Computed values

We ran DFT-PBEsol on the band of the O-H stretch of hydrogen-bonded OH bonded to two Zn (one mode per cell) at the reacting site before the step O-AlCl2* + H2O → O-AlCl(OH)* + HCl (earlier: AlCl3 monomer binds at O-H and loses Cl as HCl) on InGaZnO4 (amorphous, surface OH: 6.9 nm⁻²) (lateral cell size 1.2 nm²) (remark: not checked against measurements; one small patch, and a learned potential made the glass; rough, from few k-points) and found that its infrared intensity per cell, sum of the two in-plane polarizations is 390 km/mol.
When an interstitial Ag atom in phosphosilicate glass with P/Si ratio 1/8 (q = -1, midgap Fermi level, mean over the most stable site in each supercell) is calculated with PBEsol on r²SCAN geometries (remark: not checked against measurements; the glass is a bond-switching model), the insertion energy relative to bulk Ag is 3.50 eV and the E_sol vs. isolated Ag atom is 0.41 eV.
When the etch step (*O)3Si(OH) + HF(g) + H2O(g) → (*O)2SiF(OH) + *OH + H2O(g) (HF breaking the Si-O back bond, with H2O as the proton's relay) on amorphous SiO2 with 2.1 OSiMe3 and 2.1 OH per nm² (at the Si that starts bonded to O at 1.60, O at 1.61, O at 1.62 and O at 1.65 Å, whose 1.61 Å bond breaks, 1.45 nm² cell) is calculated with transition-state theory on rev-vdW-DF2//r²SCAN+rVV10 (remark: r2SCAN+rVV10 missed its lab check on barriers; a higher saddle may lie on the way; a lower path may exist; one patch of a glass that a learned potential made; one site of one small amorphous model; the products lie above the transition state), the log10 of the forward rate constant (s⁻¹) at 25 °C, starting from the adsorbed reactant is -12.9, the log10 of the forward rate constant (s⁻¹) at 250 °C, starting from the adsorbed reactant is -1.6 and the log10 of the forward rate constant (s⁻¹) at 600 °C, starting from the adsorbed reactant is 4.4.
We ran B3LYP-D4/C-PCM on the first intermediate in the aqueous cleavage of the Si-N bond of Si(NHSiH3)2(OH)-NHSiH3 (a cluster model of silicon nitride) by F⁻ with NH4⁺ (3 further explicit waters, etchant at 1 mol/L, its parts already together, associative path; at this point: adduct) and found that its length of the Si–N bond to the leaving group is 1.764 Å, its new-bond length d(Si–F) is 1.792 Å and its entering group–reaction centre–leaving group bond angle is 87 deg.